When V_Se in monoclinic ordered CuInSe₀.₅S₁.₅ (space group C2, monoclinic) (at the defect's most favorable μ limit) is calculated with r2SCAN with HSE06 band edges (remark: further charges may be stable), the ΔHf (EF = E_VBM + Eg/2) is 1.06 eV.
We ran r2SCAN on a (100)-oriented cubic YCu₇O₁₂ surface (space group Im3̄, cubic) (a half layer of Cu termination above 2 O) and found that its surface formation energy is 1.6 J/m^2.
When a (100)-oriented tetragonal ordered CaIn₀.₅Ga₀.₅N surface (space group P4mm, tetragonal) (a half layer of CaGaN termination above CaInN) is calculated with r2SCAN, the workfunction is 3.2 eV.
We ran PBE0 on C on Al's site next to La on Al's site in α-Al2O3 (space group R-3c) (remark: the host may rearrange around C_Al(-2)) and found that its Eb ((C_Al-La_Al) (q = -2) formed from C_Al (q = -2) + La_Al (q = 0), positive if bound) is 1.30 eV.
We ran HSE06 on C on Si's site in Ho2Si4CN6 (space group P21/c) (site 4e at 0.5 0.52 0.25) (remark: 4f levels left out) and found that its (+2/0) CTL above the VBM is 0.92 eV, its (+2/0) CTL below the CBM is 3.51 eV, its (0/-2) CTL above the VBM is 3.84 eV and its (0/-2) CTL below the CBM is 0.59 eV.
We ran r2SCAN on a (101̄0)-oriented trigonal K₂Hg₇ surface (space group P3̄m1, trigonal) (Hg termination above K) and found that its mean tensile surface stress (τ11 + τ22)/2 is 0.1 N/m.
When a (001)-oriented triclinic ZnAl₂Se₃S surface (space group P1, triclinic) (a half layer of Al termination above Se, from the bulk band edges) is calculated with HSE06, the ionisation energy is 8.0 eV.
We ran r2SCAN on F on O's site next to a vacancy of O in rhombohedral LaAlO3 (space group R-3c) and found that its minimum computed energy of the pair at 5.37 Å relative to the pair at its shortest separation (total charge +3) is -0.15 eV.
When an Er dopant on a Pd site in PdSe2O5 (space group C2/c, No. 15) (at the chemical potentials of the host's decomposition phases) is calculated with r2SCAN+rVV10 with HSE06 band edges (remark: further charges may be stable), the defect formation energy at the valence band maximum (q = +1) is 0.37 eV and the defect formation energy at the valence band maximum (q = 0) is 2.26 eV.
We ran HSE06 on a nearest-neighbor B_Ge–N_Ge pair in diamond-cubic Ge (space group Fd3̄m, cubic) and found that its Eb (Fermi level at the valence band maximum, positive if bound) is 0.07 eV, its Eb (Fermi level in the middle of the gap, positive if bound) is 0.00 eV, its Eb (Fermi level at the conduction band minimum, positive if bound) is -0.41 eV and its Eb (neutral defects, positive if bound) is 0.37 eV.
We ran HSE06 on Sn on In's site in InGaN2 (space group I-42d) and found that its (+1/0) CTL above the VBM is 1.49 eV and its (+1/0) CTL below the CBM is 0.01 eV.
We ran DD-RSH-CAM on Mgᵢ in orthorhombic MgTe₂O₅ (space group Pbcn, orthorhombic) (remark: further charges may be stable) and found that its (+2/0) CTL above the VBM is 2.59 eV and its (+2/0) CTL below the CBM is 1.66 eV.
We ran r2SCAN on a (001)-oriented orthorhombic MgZnPtO₄ surface (space group Imma, orthorhombic) (Pt₂O₄ termination above Zn, from the bulk band edges) and found that its ionisation energy is 6.0 eV.
When Be-site vanadium in zinc-blende BeSe is calculated with r2SCAN with HSE06 band edges, the emission bandwidth at 300 K for electron capture by a center of charge +1 is 0.34 eV.
We ran HSE06 on V_In in orthorhombic In₂TiO₅ (space group Pnma, orthorhombic) (4c position, (x, y, z) = (0.1, 0.25, 0.08)) (remark: further charges may be stable) and found that its (-1/-3) CTL above the VBM is 1.92 eV and its (-1/-3) CTL below the CBM is 1.77 eV.
We ran r2SCAN+U on a (103̄)-oriented monoclinic BaMgMnF₇ surface (space group P2₁/c, monoclinic) (a half layer of BaMgMnF₇ termination above BaMgMnF₇ and BaMgMnF₇) and found that its surface formation energy is 0.6 J/m^2.